DFT results

| formula | space group | method | result |
|---|---|---|---|
| phenakite-type Li$_2$BeF$_4$ | - | r²SCAN | elastic tensor component C$_{15}$ -0.7 GPa |
| TaRu2Zn | Fm-3m | r²SCAN | ε$_2$ at 3 eV excluding the intraband (Drude) term 28; ε$_2$ at 5 eV excluding the intraband (Drude) term 11 |
| GeSb$_2$Te$_4$ | #55 | r²SCAN+SOC | spin splitting ΔE$_{VB}$ 0.00 meV; coefficient α of the SOC-induced valence-band spin splitting 0.00 eV Å; spin splitting of the conduction band 0.00 meV; coefficient α of the linear-in-k spin splitting in the conduction band 0.00 eV Å |
| BaSrPuN3 | C2/c | HSE06 | calculated direct band gap 1.23 eV |
| BaCu$_4$O$_4$ | #125 | r²SCAN+U | mean Bader atomic volume of barium 23.1 Å3; mean Bader atomic volume of copper 13.5 Å3; mean Bader atomic volume of oxygen 13.7 Å3 |
| K$_3$Cu$_2$CoF$_9$ | #123 | r²SCAN+U | ΔH$_f$ -2.48 eV/atom |
| La$_3$OsO$_7$ | #63 | r²SCAN | hole mass along the b-axis 12 m_0; m$_h$* along a 12 m_0; m$_h$* along c 30 m_0 |
| ScMgZr$_2$ | #123 | r²SCAN | ħω_p (intraband, unscreened) 2.95 eV; minimum Drude plasma frequency over polarization directions 1.81 eV; lowest plasmon energy 14.59 eV; negative of the ratio of the real to the imaginary part of the permittivity at 633 nm 0.08; solar absorptance of an opaque sample 40 %; fraction of daylight transmitted by a 10-nm-thick film 21 % |